Simulation summary

Crystal	Case	Theory	Remark	Result
aminated monoclinic HfO2(001), with 3.8 bridging NH2 and 3.8 bridging OH per nm²	etch step *Hf + *NH2 + HCl(g) + H2O(g) → *Hf-Cl + H2O(g) + NH3(g) (HCl turning NH2 into NH3, with H2O as the proton's relay), 1.06 nm² cell	transition-state theory on r²SCAN+rVV10	not checked against measurements; a barrierless path may exist; a lower path may exist; the barrier may be largely the molecule's release from another site; the products lie above the transition state; the surface is metastable, as it has a lower form	log10 k_ads→TS (s⁻¹) at 25 °C, adsorbed state as reactant 5.5; log10 k_ads→TS (s⁻¹) at 250 °C, adsorbed state as reactant 8.5; log10 k_ads→TS (s⁻¹) at 600 °C, adsorbed state as reactant 10.0
otherwise clean Si₀.₅Ge₀.₅(001)-(2×1) coherently strained to Si (−2.0% strain)	reaction H* + H* → H2(g) (recombinative desorption) at the two atoms of one dimer (Si-H and Ge-H), surface cell area 2.36 nm²	transition-state theory on HSE06-D3(BJ)//r²SCAN+rVV10	r2SCAN+rVV10 missed its lab check on barriers; a higher saddle may lie on the way; one random arrangement of the alloy; other bonds change too; the reference surface relaxed to a lower form; the surface rearranged as it relaxed	decadic logarithm of the kinetic constant for passing over the barrier, k in s⁻¹, at 400 °C -1.4; decadic logarithm of the kinetic constant for passing over the barrier, k in s⁻¹, at 600 °C 2.1; decadic logarithm of the kinetic constant for passing over the barrier, k in s⁻¹, at 800 °C 4.2; decadic logarithm of the kinetic constant for passing over the barrier, k in s⁻¹, at 1000 °C 5.7
otherwise Cl-terminated Si(001)-(2×1)	reaction SiH2Br2(g) → SiH2Br* + Br* (dissociative adsorption) at the two atoms of one dimer (bare Si and bare Si), 2.36 nm² surface cell	transition-state theory on r²SCAN+rVV10	this method missed its lab check on barriers	log10 surface reaction rate constant (s⁻¹, from the adsorbed state, 1000 °C) 11.7
wurtzite ZnO(0001) with a bridging hydroxyl coverage of 5.6 OH/nm²	reaction O-H* + SnMe4 → O-SnMe3* + CH4 (first ligand exchange), surface cell area 1.08 nm²	transition-state theory on ωB97M-V//r²SCAN+rVV10	r2SCAN+rVV10 missed its lab check on barriers; the polar slab has an unscreened field	log10 k_ads→TS (k in s⁻¹) at 100 °C 2.2; log10 k_ads→TS (k in s⁻¹) at 200 °C 4.3; log10 k_ads→TS (k in s⁻¹) at 300 °C 5.7; log10 k_ads→TS (k in s⁻¹) at 400 °C 6.6